non-crystalline In–Ga–Zn oxide with [In]:[Ga]:[Zn] = 3:1:2, O atom (bonded to 1 In, 1 Ga and 1 Zn at 1.81 to 2.17 Å) (the higher in coupling of 2 such), sample 7, generated by quenching, no defect introduced | LAK on r²SCAN geometries (remark: such values missed their lab check; a learned potential made the glass) | electric quadrupole coupling constant C_Q of the O-17 nucleus 4.87 MHz
amorphous ternary oxide containing indium and gallium in a mole ratio of 3 to 1, O atom (bonded to 3 In; 3.86 Å from the defect) at interstitial H (charge -1; as a hydroxyl; nearest metals In at 2.7 Å, In at 2.7 Å, In at 2.7 Å, Ga at 2.8 Å and In at 3.2 Å) | LAK on r²SCAN geometries (remark: such values missed their lab check; a learned potential made the glass; metals trap two of the electrons, and in HSE06 such forms are almost never as stable as charge +1; includes a lasting rearrangement of the glass) | electric quadrupole coupling constant C_Q of the O-17 nucleus 3.38 MHz
clean Ru(0001), Si atom (in C5H16NSi2; bonded to N and 3 C) of reacted SiMe3(NHSiMe3) (split into C5H16NSi2 (on Ru) and CH3 (on Ru)), surface coverage 0.99 nm⁻² | RPBE ΔSCF on r²SCAN+rVV10 geometries (remark: not checked against measurements; other products may be lower) | core-level Si 2p3/2 binding-energy shift (relative to Si bonded to N and 3 C in gaseous SiMe3(NHSiMe3), after adding the adsorbate-free surface's work function) -0.13 eV
amorphous gallium zinc oxide (Ga:Zn = 2:1 in atomic ratio) with interstitial hydrogen, 168-atom supercell, sample 4 | HSE06 + transition-state theory with r²SCAN prefactors (remark: a learned potential made the glass; the activation energy is too high, to judge by measurements) | Ea(D) of the defect (q = +1, 100–400 °C) 1.43 eV | common logarithm of the pre-exponential diffusion constant D₀ in cm² s⁻¹, charge state +1, 100 to 400 °C -0.3